[MACE-MPA-0 (machine-learned potential)] Fe3Al2Ge in P63/mmc, Ni substituting for Fe, 1 in 18: energy of substitution = -0.30 eV
[LDA] InSeF in C2/m: formation enthalpy = -1.49 eV atom⁻¹
[PBEsol] Au3Sn2Sb(110) surface in C2/c, slab thickness = 13.1 Å: surface energy per unit area = 0.75 J/m²
[HSE12s] PtCu2(10-10) surface in P-3m1, slab thickness = 4.6 Å: average DOS within approximately ±0.2 eV of the Fermi level = 0.395 states/eV per atom
[HSE06] Heusler NbCo2Al(110) surface, slab thickness = 8.3 Å (remark: doubtful: it includes the strain energy of another functional's geometry): surface energy per unit area = 2.76 J/m²
[PET-MAD-S 1.6 (machine-learned potential)] ordered Hf0.25Zr0.75Zn2 in P3m1, neutral vacancy on the Zn sublattice (site 1 of 4), pure-element reservoirs, 36-atom supercell: E_f = 2.40 eV
[MS-PBEl] BGO (bismuth germanate), Ru on the Bi site, 1 of 8 replaced (remark: doubtful: it includes the strain energy of another functional's geometry): energy of substitution = 3.05 eV
[r2SCAN+D3(BJ)-ATM] Y2GeCl2, S substituting for Cl in a sheet, 1 in 14 (remark: doubtful: it includes the strain energy of another functional's geometry): energy of substitution = 0.90 eV
[TASK] Bi3GaO6 in P2_1/c: calculated E_gap = 3.15 eV
[optB86b-vdW] Ba2Mg3Ag in R-3m: average DOS within approximately ±0.4 eV of the Fermi level = 0.867 states/eV per atom
[GAM] Fr2Se in Fm-3m (remark: without LO-TO splitting): top zone-centre optical mode = 72 cm⁻¹
[rVV10] Sb2STe2 in P2/m, sheet, 3 layers: electron affinity (EA) = 4.84 eV
[r2SCAN+SOC] La3Se4 in I-43d: average DOS within approximately ±0.4 eV of the Fermi level = 0.716 states/eV per atom
[PBEsol] Ti4AuZn(110) surface in P4/mmm, slab thickness = 4.2 Å: average DOS within approximately ±0.2 eV of the Fermi level = 1.562 states/eV per atom
[HSE06+D3(BJ)] Cu2PtC6N8H6 in P-3m1: calculated maximum gap around the Fermi energy = 3.839 eV, calculated energy gap between occupied and unoccupied states = 3.839 eV
[HSE06] MnAuO3(100) surface in P2_1/m, slab thickness = 17.8 Å (remark: not the ground state; doubtful: it includes the strain energy of another functional's geometry): surface energy per unit area = 1.77 J/m²